Pt<sub>3</sub>LaSi<sub>2</sub> (space group C2/m, monoclinic) / r2SCAN / reflectance (450 nm) 40 % / reflectance (550 nm) 52 % / reflectance (633 nm) 56 % / reflectance (650 nm) 57 %
Ga<sub>6</sub>AgCa (space group P4/mmm, tetragonal) / r2SCAN / reflectance (450 nm) 64 % / reflectance (550 nm) 62 % / reflectance (633 nm) 62 % / reflectance (650 nm) 62 %